Computed values

Within LAK, Be2PSb3Si2 (space group C2) (remark: doubtful: it includes the strain energy of another functional's geometry) is found to have a formation energy from the elements of 0.0 eV/atom.